Simulation summary

At the mBJ level, B3PAsSb (Imm2) (at 6 GPa) shows a theoretical minimum direct band gap of 1.088 eV. At the DFT-PBEsol level, BSe (R-3m) shows a theoretical minimum direct band gap of 2.938 eV. At the HISS level, Ba2GeSe4 (Ama2) (-0.8% biaxial strain in the (001) plane) shows a theoretical minimum direct band gap of 3.231 eV. According to evGW@r2SCAN, SrNa2SiSSe3 (Cm) has a theoretical minimum direct band gap of 4.474 eV. According to hybrid DFT (HSE06), CdFr2Te2 (Ibam) has a theoretical minimum direct band gap of 2.421 eV. According to DFT-PBEsol, GeTiO4 (P2/c) has a theoretical minimum direct band gap of 2.505 eV. According to DD-r2SCANH+SOC, Zn5S2SeTe2 (Cm) (+2% biaxial strain in the (001) plane, other dimensions held) has a theoretical minimum direct band gap of 2.106 eV. At the hybrid DFT (HSE06) level, MgBaS2O8 (R-3) (-1.2% biaxial strain in the (10-10) plane) shows a theoretical minimum direct band gap of 8.299 eV. At the r2SCAN50 level, Rb2NaAgTiSe4 (C222) shows a theoretical minimum direct band gap of 4.864 eV. At the DD-RSH-CAM level, SrMg2TeO6 (R-3) (at 2.5 GPa) shows a theoretical minimum direct band gap of 7.480 eV. According to DFT-PBEsol, ordered InP0.75As0.25 (P3m1) (+0.8% uniaxial strain along [0001]) has a theoretical minimum direct band gap of 0.216 eV. At the r2SCANh level, BiAuOSe (P4/nmm) (on the lattice of AgBiOSe) shows a theoretical minimum direct band gap of 1.099 eV.